Compound; Symmetry; Theory; G [GPa]; Elastic modulus [GPa]; observed
ScTi₂N; Cmmm, no. 65; r²SCAN; 74; 187; -
CaMoO4; Pbcn; r²SCAN; 34; 88; "CaMoO4 (I41/a): Young's modulus 103 GPa; CaMoO4 (powellite, I41/a): shear modulus 39.9 GPa (single crystal, 298 K, isotropic average)"
YPt₈; I4/mmm, no. 139; r²SCAN; 76; 205; -
La2Hf3; Cmcm; r²SCAN; 24; 59; -
ordered Hf₀.₂₅Ti₀.₇₅N; I4/mmm, no. 139; r²SCAN; 188; 462; -
ordered Cs₀.₅Rb₀.₅SnI₃; Pmc2₁, no. 26; r2SCAN+rVV10; 7; 17; -
Mg₄In₂N; I4₁/amd, no. 141; r²SCAN; 49; 119; -
NdAg₇Mn₇InF₄₈; P1, no. 1; r2SCAN+U; 15; 39; -
LiCuAl; P3m1, no. 156; r²SCAN; 58.4; 141; -
MoTeO6; P21/c; r2SCAN+U; 86; 190; -
LaPt₂Ga₄; I4/mmm, no. 139; r2SCAN+rVV10; 25; 70; -
Cd31TcTe24Se8; Cmm2; r2SCAN+rVV10; 13; 37; -
Cu3Ga4Se8; I-4m2; r2SCAN+rVV10; 26; 68; -
CsCu₄As₂; R3̄m, no. 166; r2SCAN+rVV10; 22; 58; -
Cs₄Rb₁₀Si₄Te₃F₂₄; R3̄m, no. 166; r²SCAN; 7; 17; -
Na₈Au₂Te₅Cl₃₀; P1̄, no. 2; r2SCAN+rVV10; 6; 16; -
Pt₃GaGe₅; Imm2, no. 44; r²SCAN; 26; 74; -
ordered Ba₀.₅Ca₀.₅ZrO₃; Pmn2₁, no. 31; r²SCAN; 84; 213; -
TiVO₄; Cmmm, no. 65; r²SCAN; 123; 318; -
Cs₃CuSi₂Te₂S₄; C2/c, no. 15; r2SCAN+rVV10; 6; 15; -
KNbTe2; P63/mmc; r2SCAN+rVV10; 30; 74; -
HgBe₂Te₃; Cmc2₁, no. 36; r2SCAN+rVV10; 29; 74; -
HfSiS4; C2/m; r²SCAN; 13; 32; -
HfB₂O₅; P2₁/c, no. 14; r²SCAN; 147; 367; -
TmZrGa₄; I4̄m2, no. 119; r²SCAN; 61; 148; -
Pd₃Zn₁₀; I4̄2m, no. 121; r²SCAN; 50; 132; -
WB₆O₁₂; R3̄, no. 148; r²SCAN; 27; 67; -
Pb4HfTi3O16; P2/c; r2SCAN+rVV10; 65; 172; -
Ir; Fm3̄m, no. 225; r²SCAN; 221; 552; Ir (fcc, Fm-3m): shear modulus 209 GPa, Young's modulus 517 GPa (293 K, static)
RbNa₉Pt₁₄Cu₅Au; C2/m, no. 12; r²SCAN; 50; 129; -
Hg₂Ni₂O₇; Fd3̄m, no. 227; r²SCAN; 72; 192; -
Sm₂Te₃; Pnma, no. 62; r²SCAN; 28; 72; -